Calculated properties

When diffusion of the pair of substitutional Mo and a vacancy on Ni sites along the Σ5 (310)[001] symmetric tilt grain boundary in CsCl-type NiAl is calculated with RPBE (remark: not checked against measurements), the segregation energy relative to the same defect in bulk NiAl (negative = favourable) is -0.91 eV.
When diffusion of the Ni self-interstitial along the coincidence interface of NiAl(110) with N-terminated wurtzite AlN(000-1) (matched at 8:11 surface cells, rotated by 12.4°, AlN strained by 3.7% and -2.7%) is calculated with DFT (PBEsol) (remark: the same calculation in r2SCAN missed its lab check; an idealized interface), the segregation energy relative to the same defect in bulk NiAl (negative = favourable) is -3.42 eV.
We ran RPBE on diffusion of the pair of substitutional Cl and a vacancy on Ni sites along the coincidence interface of NiAl(110) with Si-terminated 3C-SiC(111) (periodic interface cell with 10:14 surface cells, 10.9° between the lattices, SiC strain 1.4% × -0.6%) (remark: the same calculation in r2SCAN missed its lab check; an idealized interface) and found that its segregation energy relative to the same defect in bulk NiAl (negative = favourable) is -2.42 eV.
When diffusion of the interstitial B along the coincidence interface of NiAl(110) with O-terminated α-quartz SiO2(0001) (periodic interface cell with 15:8 surface cells, 30° between the lattices, SiO<sub>2</sub> strain 2.9% × 0.8%) is calculated with DFT (PBEsol) (remark: the same calculation in r2SCAN missed its lab check; an idealized interface; some host atoms leave their sites in the lowest form), the segregation energy relative to the same defect in bulk NiAl (negative = favourable) is -3.22 eV.